Calculated properties

We ran r2SCAN+rVV10 on a (001) slab of Bi2OCl2F2 (space group C2/m) (remark: perhaps lowered by a distortion) and found that its surface formation energy is 0.19 J/m2.
When a (103) slab of LaMgAl (space group Imma) is calculated with r²SCAN, the surface formation energy is 1.03 J/m2.
When a (102) slab of ZrCrSi (space group Pnma) is calculated with r²SCAN, the surface formation energy is 2.17 J/m2.
When a (001) slab of Pb2CdO2Cl2 (space group C2/m) is calculated with r2SCAN+rVV10, the surface formation energy is 0.19 J/m2.
We ran r²SCAN on the (100) surface of La3Mg (space group Pm-3m) and found that its surface formation energy is 0.82 J/m2.
We ran r²SCAN on the (110) surface of YMgPt2 (space group Fm-3m) and found that its surface formation energy is 1.10 J/m2.
When a (111) slab of Y3Al (space group Pm-3m) is calculated with r²SCAN, the surface formation energy is 1.02 J/m2.
We ran r²SCAN on a (001) slab of YNi2Ga2 (space group I4/mmm) and found that its surface formation energy is 1.44 J/m2.